First-principles data

[HISS] N_O in a-InGaZnO4 (cooling rate 3 K/ps), O site, original bond lengths 1.87 Å (Ga), 2.06 Å (Zn), 2.12 Å (In) (remark: a learned potential made the glass; not checked against measurements, and a related check on crystals missed; one site in one model): ΔE for filling V_O with ½N2 (q = 0 → -1, E_F = E_CBM, negative if favorable) = -0.62 eV, ΔE for filling V_O with ½N2 (q = +2 → -1, E_F = E_CBM, negative if favorable) = -1.45 eV